DFT results

Ru2PdSi2 in P4/mbm was studied in SevenNet-0 (machine-learned potential) (remark: without LO-TO splitting), where its highest-frequency Γ mode without LO–TO splitting equals 371 cm-1.

NaAgGe2H6 in Pm was studied in PET-OMat-S (machine-learned potential) (remark: without LO-TO splitting), where its highest-frequency Γ mode without LO–TO splitting equals 1851 cm-1.